Simulation summary

Q: What does r2SCAN give for PtCa$_3$N (space group Pnma, orthorhombic)?
A: The ε$_2$ at 0.5 eV excluding the intraband (Drude) term is 22, the ε$_2$ at 0.75 eV excluding the intraband (Drude) term is 13, the ε$_2$ at 1 eV excluding the intraband (Drude) term is 5.9, the ε$_2$ at 1.25 eV excluding the intraband (Drude) term is 4.0, the ε$_2$ at 1.5 eV excluding the intraband (Drude) term is 4.5 and the ε$_2$ at 2 eV excluding the intraband (Drude) term is 5.6.